Mo(321) with adsorbed BF<sub>2</sub> was studied in rev-vdW-DF2 (remark: this method missed its lab check), where its formation energy relative to HF(g), BH<sub>3</sub>(g) and H<sub>2</sub>(g) equals -3.55 eV. Within RPBE//rev-vdW-DF2, Ru(PF<sub>3</sub>) on Ru(0001) with 5.9 preadsorbed P atoms per nm² (slab area 1.02 × 10⁻¹⁴ cm² per cell) (remark: the same calculation in rev-vdW-DF2 missed its lab check on clean surfaces; the surface itself rearranges) is found to have a formation energy ΔE<sub>f</sub> with respect to solid ruthenium and gaseous HF, PH<sub>3</sub> and H<sub>2</sub> of -2.03 eV. Cl_O in low-density a-InGaZnO<sub>4</sub> (4.75 g/cm³) (average over sites, Fermi energy at the conduction band bottom, with respect to ½Cl<sub>2</sub> and ½O<sub>2</sub>) was studied in r2SCAN (remark: a learned potential made the glass; not checked against measurements; some of its traps are shallow in r2SCAN, and may ionise in a larger cell), where its formation energy of the defect in the -1 charge state equals 1.85 eV. Within RPBE//rev-vdW-DF2, the Mo<sub>2</sub>N(001) slab (β phase, Mo/N termination) with Mo(NH<sub>3</sub>)Br<sub>4</sub> adsorbed (remark: the same calculation in rev-vdW-DF2 missed its lab check) is found to have a formation energy ΔE<sub>f</sub> with respect to solid molybdenum and gaseous HBr, NH<sub>3</sub> and H<sub>2</sub> of -5.37 eV.